Simulation summary

According to r2SCAN, CoGaNb (P6_3/mmc, hexagonal) has a mean Bader basin volume (Nb) of 14.2 Å³, a mean Bader basin volume (Co) of 13.7 Å³ and a mean Bader basin volume (Ga) of 14.8 Å³.
At the r2SCAN+rVV10 level, Se7Y5 (C2/m, monoclinic) shows a mean Bader basin volume (Y) of 15.4 Å³ and a mean Bader basin volume (Se) of 33.0 Å³.
According to r2SCAN, ordered W0.25Mo0.75B (Amm2, orthorhombic) has a mean Bader basin volume (W) of 13.1 Å³, a mean Bader basin volume (Mo) of 12.4 Å³ and a mean Bader basin volume (B) of 8.0 Å³.
According to r2SCAN, AuCu6Pd (P-6m2, hexagonal) has a mean Bader basin volume (Pd) of 16.1 Å³, a mean Bader basin volume (Cu) of 11.3 Å³ and a mean Bader basin volume (Au) of 17.9 Å³.
According to r2SCAN, CrCuTi2 (P4/mmm, tetragonal) has a mean Bader basin volume (Ti) of 11.3 Å³, a mean Bader basin volume (Cr) of 17.6 Å³ and a mean Bader basin volume (Cu) of 17.8 Å³.
At the r2SCAN level, YMgRh4Al2 (P4/mmm) shows a mean Bader basin volume (Y) of 12.3 Å³, a mean Bader basin volume (Mg) of 5.0 Å³, a mean Bader basin volume (Rh) of 22.1 Å³ and a mean Bader basin volume (Al) of 7.9 Å³.
According to r2SCAN, AlMo2Si3 (P1, triclinic) has a mean Bader basin volume (Mo) of 16.5 Å³, a mean Bader basin volume (Al) of 6.0 Å³ and a mean Bader basin volume (Si) of 14.4 Å³.
At the r2SCAN level, Ge4La3Rh2 (C2/m, monoclinic) shows a mean Bader basin volume (La) of 22.4 Å³, a mean Bader basin volume (Rh) of 24.1 Å³ and a mean Bader basin volume (Ge) of 22.6 Å³.